| compound | theory | shortest interfacial C–Ru bond, adsorbate C to surface Ru [angstrom] | shortest interfacial N–Ru bond, adsorbate N to surface Ru [angstrom] | d$_{max}$(C-N) within the adsorbate [angstrom] | d_C–C of the adsorbed species [angstrom] |
|---|---|---|---|---|---|
| CH3NC(CH3)NCH2 adsorbed on Ru(10-15) | rev-vdW-DF2 | 2.25 | 1.92 | 1.47 | 1.50 |